Calculated properties

Compound  Symmetry  Method  Result
CuTiZr₂  P4/mmm, tetragonal  PET-MAD-S 1.6 (machine-learned potential)  second-order elastic constant C44 63.87 GPa; Poisson's ratio from the Hill-averaged bulk and shear moduli 0.359; aggregate compressional wave velocity VP 4.684 km s⁻¹; vt (polycrystal) 2.197 km s⁻¹; Debye temperature ΘD from the average sound velocity 276.6 K
AgPt₂Se₃  P3̄m1, trigonal  r²SCAN  second-order elastic constant C44 14.43 GPa; Poisson's ratio from the Hill-averaged bulk and shear moduli 0.343; aggregate compressional wave velocity VP 3.068 km s⁻¹; vt (polycrystal) 1.499 km s⁻¹; Debye temperature ΘD from the average sound velocity 182.1 K
AuPO4  I-4  HSE  second-order elastic constant C44 31.43 GPa; Poisson's ratio from the Hill-averaged bulk and shear moduli 0.192; aggregate compressional wave velocity VP 4.484 km s⁻¹; vt (polycrystal) 2.770 km s⁻¹; Debye temperature ΘD from the average sound velocity 390.1 K
ordered Mg₀.₈Zn₀.₂Y  P4/mmm, tetragonal  SevenNet-0 (machine-learned potential)  second-order elastic constant C44 19.29 GPa; Poisson's ratio from the Hill-averaged bulk and shear moduli 0.348
MgLaPt2Al2  P-3m1  MACE-MPA-0 (machine-learned potential)  second-order elastic constant C44 26.98 GPa; Poisson's ratio from the Hill-averaged bulk and shear moduli 0.321; aggregate compressional wave velocity VP 3.958 km s⁻¹; vt (polycrystal) 2.034 km s⁻¹; Debye temperature ΘD from the average sound velocity 249.7 K
Al₅CuCo  R3m, rhombohedral  MACE-MPA-0 (machine-learned potential)  second-order elastic constant C44 38.23 GPa; Poisson's ratio from the Hill-averaged bulk and shear moduli 0.334; aggregate compressional wave velocity VP 5.843 km s⁻¹; vt (polycrystal) 2.921 km s⁻¹; Debye temperature ΘD from the average sound velocity 401.0 K
Zn₅S₂SeTe₂  I4̄m2, tetragonal  MACE-MPA-0 (machine-learned potential)  second-order elastic constant C44 30.61 GPa; Poisson's ratio from the Hill-averaged bulk and shear moduli 0.313; aggregate compressional wave velocity VP 4.063 km s⁻¹; vt (polycrystal) 2.122 km s⁻¹; Debye temperature ΘD from the average sound velocity 243.0 K
NiPd₂Sb₆  P3̄1m, trigonal  MACE-MPA-0 (machine-learned potential)  second-order elastic constant C44 52.56 GPa; Poisson's ratio from the Hill-averaged bulk and shear moduli 0.326; aggregate compressional wave velocity VP 3.908 km s⁻¹; vt (polycrystal) 1.986 km s⁻¹; Debye temperature ΘD from the average sound velocity 229.8 K
NiCo₂Fe₂  R3m, rhombohedral  MACE-MPA-0 (machine-learned potential)  second-order elastic constant C44 38.50 GPa; Poisson's ratio from the Hill-averaged bulk and shear moduli 0.379; aggregate compressional wave velocity VP 4.990 km s⁻¹; vt (polycrystal) 2.203 km s⁻¹; Debye temperature ΘD from the average sound velocity 328.0 K
AlZn₂Sc₂  P4/mbm, tetragonal  PET-OMAD-S (machine-learned potential)  second-order elastic constant C44 67.15 GPa; Poisson's ratio from the Hill-averaged bulk and shear moduli 0.257; aggregate compressional wave velocity VP 5.571 km s⁻¹; vt (polycrystal) 3.186 km s⁻¹; Debye temperature ΘD from the average sound velocity 401.9 K
Zn₂PtY₃  P3̄m1, trigonal  PET-OMAD-S (machine-learned potential)  second-order elastic constant C44 31.68 GPa; Poisson's ratio from the Hill-averaged bulk and shear moduli 0.310; aggregate compressional wave velocity VP 4.064 km s⁻¹; vt (polycrystal) 2.132 km s⁻¹; Debye temperature ΘD from the average sound velocity 256.7 K
LaRhGe  P63/mmc  MACE-MPA-0 (machine-learned potential)  second-order elastic constant C44 25.78 GPa; Poisson's ratio from the Hill-averaged bulk and shear moduli 0.390; aggregate compressional wave velocity VP 3.629 km s⁻¹; vt (polycrystal) 1.542 km s⁻¹; Debye temperature ΘD from the average sound velocity 183.2 K